Simulation summary

Compound	Symmetry	Functional	Directional harmonic mean hole mass ⟨1/m$_{h}$*⟩⁻¹ [mₑ]	Hill shear modulus [GPa]	Hill-averaged Young's modulus [GPa]	C$_{11}$ [GPa]	C$_{12}$ [GPa]
KLaIn$_{2}$Cl$_{6}$	R3	r²SCAN	3.928	2.78	7.71	23.13	19.11